First-principles data

Q: What does r²SCAN give for Ti transport along the Σ5 (001) twist grain boundary in fcc Al (remark: this method missed its lab check; may depend on the cell's width)?
A: The Ti–V pair migration energy along [310] (Al sites) is 1.33 eV.